Calculated properties

| Formula | Symmetry | Theory | Result |
|---|---|---|---|
| orthorhombic Ba4TbSbO8 | Cmmm | r2SCAN | mh* (∥ b) 2.7 m_0; effective mass of holes in the a direction 15 m_0; effective mass of holes in the c direction 21 m_0 |
| orthorhombic YAlO3 | Pmc21 | r2SCAN | effective mass of holes in the c direction 0.99 m_0; effective mass of holes in the a direction 2.3 m_0; mh* (∥ b) 2.4 m_0 |